Au2MgSc2 in P4/mbm by GGA-PBEsol -> average volume per atom 19.9 Å^3/atom
SrV2MoO8 in C2/m by r²SCAN -> average volume per atom 15.0 Å^3/atom